First-principles data

Zr₁₀SiAsSb₆ in P-31m by PBE (remark: doubtful: it includes the strain energy of another functional's geometry) → energy relative to the composition-weighted average of Zr₅SiSb₃ and Zr₅AsSb₃ in their P63/mcm forms 0.808 meV atom⁻¹
AlB2-type ThAl₂ by r²SCAN → average DOS within approximately ±0.2 eV of the Fermi level 0.205 states/eV per atom, mean carrier speed at the Fermi energy 4.432 10⁵ m/s
HfTiGe₂Te₈ in Cm, Vac_Ge⁰ defect (next to 3 Te and 1 Ti), 36-atom cell by rVV10 → average outward displacement of the defect's nearest neighbors -0.072 Å, largest displacement of a host atom 0.240 Å
HfTiGe₂Si₂ in F222, (110)-oriented surface, 8.6 Å film by LDA → calculated E_g 0.0 eV
BaSrO₂, (11-20) surface slab, about 8 Å thick ({110} on the underlying cubic axes) by PBEsol → electron affinity (EA) 1.2 eV
InSbSe₃, 2D sheet by r²SCAN → work function 5.5 eV
Sc₂InAlO₆ in Cm by MACE-MPA-0 (machine-learned potential) → formation energy -3.0 eV per atom
HfPtBi in I4mm by PBE → volume per atom 23 Å^3/atom